{"formula": "wurtzite GaN", "sg": "P63mc", "xc": "DD-RSH-CAM", "bandgap calculated with the DD-RSH-CAM functional [eV]": 3.69, "experiment": "band gap = 3.4 eV (bulk)"}